First-principles data

Q: What does DD-r²SCANH give for Bi_As in LiFeAs2O7 (space group C2, No. 5) (1 in 6)?
A: The theoretical widest DOS gap near the Fermi level E_F is 3.388 eV, the theoretical gap between the highest occupied and lowest unoccupied levels is 3.388 eV, the M_tot per cell is 15 μ_B and the largest single-site spin moment (m_max) is 4.292 μ_B.

Task: estimate the DD-r²SCANH result for Mo_Si in ringwoodite (Mg2SiO4) (1 in 8) (remark: doubtful).
Answer: theoretical widest DOS gap near the Fermi level E_F 5.835 eV
Experiment gives undoped Mg2SiO4 (forsterite, Pnma) a band gap of 8.7 eV (300 K, normal-incidence specular reflectance).